## BaCa2Mg6Sb6 (P-31m)
PBEsol results
hole conductivity effective mass (directional harmonic mean): 0.223 mₑ
arithmetic mean of the Voigt and Reuss shear moduli: 26.26 GPa
isotropic Young's modulus in the Voigt–Reuss–Hill (VRH) scheme: 64.94 GPa
max. Γ phonon freq. (computed cell): 253.9 1/cm
mixing energy relative to CaMg2Sb2 and BaMg2Sb2 in the P-3m1 structure: 14.22 meV/atom
Poisson's ratio (Voigt–Reuss–Hill average): 0.237

## ordered AlTe0.75S0.25 (Cm)
r2SCAN+D3(BJ)-ATM results
static dielectric constant: 8.3